DFT results

[DFT-r2SCAN] tetragonal titanium aluminide [P4/nmm, No. 129], -0.5% uniaxial strain along [100]: unit-cell parameter c = 8.169 Å, density = 3.816 g/cm³, nearest-neighbor distance averaged over all atoms = 2.817 Å, d_min(Al–first shell) = 2.817 Å, maximum distance from Al to its first-shell neighbors = 2.839 Å, average transverse strain = 0.129 %; vs experiment: unstrained TiAl (P4/mmm): density 3.91 g/cm³
[PET-OMat-S (machine-learned potential)] monoclinic Cr₃Te₄, -1% biaxial strain in the (010) plane: strain energy = 1.287 meV per atom, average in-plane normal stress (+ tensile, − compressive) = -0.804 GPa